EAM (force field) predicts that tetragonal AlTaW2 in P4_2/mmc (remark: without LO-TO splitting) has a maximum zone-center phonon frequency (no LO-TO splitting) of 283 cm^-1.
mBEEF gives tetragonal Zn3Pd2Ti in P4mm an electronic density of states near the Fermi level (within about 0.2 eV) of 0.438 states/eV per atom, a DOS spin polarization near EF of 0.51 % and a maximum atom-resolved spin moment of 0.560 μB.
WC gives tetragonal AuNi in P4/nmm a calculated band gap Eg of 0.00 eV.
DFT-PBEsol gives rhombohedral AlInTe3 in R32 a stiffness matrix element C33 of 81.72 GPa, a stiffness matrix element C44 of 11.59 GPa, a Poisson's ratio (Hill) of 0.368, a speed of sound (longitudinal, polycrystalline) of 3.504 km s⁻¹, a polycrystalline transverse sound velocity of 1.600 km s⁻¹ and a Debye temperature ΘD from the average sound velocity of 174.4 K.
DFT-PBEsol gives MgZnGeSe2S2 in C2 a static dielectric constant κ of 9.6.
rev-vdW-DF2 predicts that trigonal ZrHfSe3Te in P3m1 has an electronic density of states near the Fermi level (within about 0.2 eV) of 0.205 states/eV per atom.
HSE06+D3(BJ) gives monoclinic TiZrPt2S4Se4 in C2/m a calculated band gap Eg of 0.61 eV.
DFT (LDA) predicts that CsKLi2ZrSe4 in P2 (-3% uniaxial strain along [100], other dimensions held) has a calculated lowest direct band-gap energy E_dir of 2.395 eV.